Task: estimate the r²SCAN+U result for MgZnMn2O6 (R3, #146).
Answer: rms displacement of O along c at 298 K 0.072 angstrom and rms thermal displacement of O atoms normal to the c axis at 298 K 0.067 angstrom

Q: What does r²SCAN+rVV10 give for YTe2 (P4/nmm)?
A: The rms displacement of Y along c at 298 K is 0.098 angstrom, the rms thermal displacement of Y atoms normal to the c axis at 298 K is 0.121 angstrom, the rms displacement of Te along c at 298 K is 0.093 angstrom and the rms thermal displacement of Te atoms normal to the c axis at 298 K is 0.132 angstrom.

Q: What does r²SCAN give for La2ScCrS6 (P21/c, #14)?
A: The rms displacement of La along the a axis at 298 K is 0.103 angstrom, the r.m.s. amplitude of vibration of lanthanum parallel to the b axis at 298 K is 0.084 angstrom, the rms displacement of La along c at 298 K is 0.095 angstrom, the rms displacement of Sc along the a axis at 298 K is 0.087 angstrom, the r.m.s. amplitude of vibration of scandium parallel to the b axis at 298 K is 0.085 angstrom and the rms displacement of Sc along c at 298 K is 0.085 angstrom.

Q: What does r²SCAN give for Ba7Sn(BO3)6 (R-3, #148)?
A: The rms displacement of O along c at 298 K is 0.101 angstrom and the rms thermal displacement of O atoms normal to the c axis at 298 K is 0.110 angstrom.

Task: estimate the r²SCAN result for BaGeSi3O9 (P-6c2, #188).
Answer: rms displacement of Ba along c at 298 K 0.121 angstrom, rms thermal displacement of Ba atoms normal to the c axis at 298 K 0.087 angstrom, rms displacement of Ge along c at 298 K 0.056 angstrom, rms thermal displacement of Ge atoms normal to the c axis at 298 K 0.064 angstrom, rms displacement of Si along c at 298 K 0.064 angstrom and rms thermal displacement of Si atoms normal to the c axis at 298 K 0.060 angstrom

Q: What does r²SCAN give for Sr2BiVO6 (Cmc21)?
A: The rms displacement of V along the a axis at 298 K is 0.092 angstrom, the r.m.s. amplitude of vibration of vanadium parallel to the b axis at 298 K is 0.091 angstrom, the rms displacement of V along c at 298 K is 0.082 angstrom, the rms displacement of O along the a axis at 298 K is 0.116 angstrom, the r.m.s. amplitude of vibration of oxygen parallel to the b axis at 298 K is 0.121 angstrom and the rms displacement of O along c at 298 K is 0.106 angstrom.

Task: estimate the r²SCAN result for Zr2N2Se (P63/mmc, #194).
Answer: rms displacement of Zr along c at 298 K 0.059 angstrom, rms thermal displacement of Zr atoms normal to the c axis at 298 K 0.059 angstrom, rms displacement of N along c at 298 K 0.067 angstrom, rms thermal displacement of N atoms normal to the c axis at 298 K 0.070 angstrom, rms displacement of Se along c at 298 K 0.067 angstrom and rms thermal displacement of Se atoms normal to the c axis at 298 K 0.069 angstrom

Q: What does r²SCAN give for DyCo2B2 (I4/mmm)?
A: The rms displacement of Dy along c at 298 K is 0.065 angstrom, the rms thermal displacement of Dy atoms normal to the c axis at 298 K is 0.066 angstrom, the rms displacement of Co along c at 298 K is 0.064 angstrom, the rms thermal displacement of Co atoms normal to the c axis at 298 K is 0.050 angstrom, the rms displacement of B along c at 298 K is 0.085 angstrom and the rms thermal displacement of B atoms normal to the c axis at 298 K is 0.065 angstrom.

Q: What does r²SCAN give for CuZnRhO4 (Imma, #74)?
A: The rms displacement of Rh along the a axis at 298 K is 0.056 angstrom, the r.m.s. amplitude of vibration of rhodium parallel to the b axis at 298 K is 0.053 angstrom, the rms displacement of Rh along c at 298 K is 0.058 angstrom, the rms displacement of O along the a axis at 298 K is 0.073 angstrom, the r.m.s. amplitude of vibration of oxygen parallel to the b axis at 298 K is 0.071 angstrom and the rms displacement of O along c at 298 K is 0.075 angstrom.

Q: What does r²SCAN give for LaBS3 (P21/m, #11)?
A: The rms displacement of La along the a axis at 298 K is 0.110 angstrom, the r.m.s. amplitude of vibration of lanthanum parallel to the b axis at 298 K is 0.125 angstrom, the rms displacement of La along c at 298 K is 0.106 angstrom, the rms displacement of B along the a axis at 298 K is 0.111 angstrom, the r.m.s. amplitude of vibration of boron parallel to the b axis at 298 K is 0.099 angstrom and the rms displacement of B along c at 298 K is 0.110 angstrom.

Task: estimate the r²SCAN result for BYF (P4/mmm, #123).
Answer: rms displacement of Ba along c at 298 K 0.075 angstrom, rms thermal displacement of Ba atoms normal to the c axis at 298 K 0.105 angstrom, rms displacement of Y along c at 298 K 0.096 angstrom, rms thermal displacement of Y atoms normal to the c axis at 298 K 0.072 angstrom, rms displacement of F along c at 298 K 0.110 angstrom and rms thermal displacement of F atoms normal to the c axis at 298 K 0.105 angstrom

Task: estimate the r²SCAN result for BaCaPb (Pnma).
Answer: rms displacement of Ba along the a axis at 298 K 0.127 angstrom, r.m.s. amplitude of vibration of barium parallel to the b axis at 298 K 0.133 angstrom, rms displacement of Ba along c at 298 K 0.131 angstrom, rms displacement of Ca along the a axis at 298 K 0.126 angstrom, r.m.s. amplitude of vibration of calcium parallel to the b axis at 298 K 0.117 angstrom and rms displacement of Ca along c at 298 K 0.123 angstrom